Computed values

| compound | space group | system | theory | result |
|---|---|---|---|---|
| LaAlTe₂ | Pm, monoclinic | - | r2SCAN+rVV10 and r2SCAN | elastic constant C44 36.2 GPa; elastic constant C55 35.6 GPa; elastic constant C66 50.3 GPa; elastic constant C15 -3.4 GPa; elastic constant C25 -2.0 GPa; elastic constant C35 -5.7 GPa |
| Ba₂Sc₂O₅ | Pbam, orthorhombic | 600 K | DFT (r2SCAN) | median phonon MFP for thermal transport 11 nm; median group speed of heat-conducting phonon modes 2.8 km s⁻¹; median lifetime of the phonons responsible for heat conduction 3.6 ps |
| CaCuP₂O₇ | P2₁/c, monoclinic | 300 K | DFT (r2SCAN) | wavenumber below which modes carry 50% of the heat in a polycrystal with 100 nm grains 71 cm^-1; wavenumber below which modes carry 90% of the heat in a polycrystal with 100 nm grains 198 cm^-1 |
| LaAl₃(BO₃)₄ | R32, rhombohedral | hole carriers | HSE06 + SOC | S (900 K, doping 1e+18 cm⁻³) 752 μV/K; S (900 K, doping 1e+19 cm⁻³) 553 μV/K; S (900 K, doping 1e+20 cm⁻³) 357 μV/K; S (900 K, doping 1e+21 cm⁻³) 172 μV/K |